adsorbate-free Ta(110), surface Ta atom (bonded to 10 Ta, and to F and 3 C of the adsorbate; 0.1 Å above the adsorbate-free surface's top heavy atom) beside reacted hexafluorobutadiene (split into 4 × F (on Ta) and C4F2 (on Ta)), adsorbed at an areal density of 0.81/nm² / r2SCAN on r2SCAN+rVV10 geometries (remark: other products may be lower) / ground-state Bader charge of Ta: 0.81 e / Ta Bader charge (core-hole state, incl. hole charge): 0.12 e